Crystal; Case; Method; Remark; Overall free-energy barrier ΔG‡ (25 °C, largest climb from the reactants or any earlier minimum) [kJ/mol]; Common logarithm of the transition-state theory (TST) rate per bond per second with 1 molar pre-associated etchant at 25 °C
HCl-assisted H₂O₂ oxidation of the Si-Si bond of the Si model cluster Si(SiH₃)(OH)₂-SiH₃ in aqueous solution; 3 additional explicit water molecules, 1 M preassociated etchant, stepwise oxidation; ωB97M-V/C-PCM//B3LYP-D4; this method missed its lab check; 84.7; -2.0